Computed values

Calculations on Nb diffusion along the (10-11)[1-210] symmetric tilt grain boundary in hcp Ru with DFT-r2SCAN (remark: this method missed its lab check) yield an energy of the segregated solute minus that at its most stable site in bulk Ru of -0.40 eV.